{"formula": "rhombohedral ordered Sc0.5Ga0.5N", "sg": "R-3m, No. 166", "case": "(10-10) facet, 4.5 Å film", "xc": "HSE", "theoretical electronic band gap [eV]": 0.76}